Q: What does r²SCAN+rVV10 give for a surface O atom (bonded to 3 Mo, and to Al of the adsorbate; 0.2 Å above the adsorbate-free surface's top heavy atom; one of 2 alike) beside reacted AlEt3 (split into C4H10Al (on O) and C2H5 (on Mo)) on half-monolayer (2×1) phase of O in triply coordinated sites on Mo(110) (at a coverage of 0.89/nm²) (remark: other products may be lower)?
A: The shortest bond length O-Mo is 2.09 Å, the longest bond length O-Mo is 2.23 Å and the bond length O-Al (to the adsorbate) is 1.87 Å.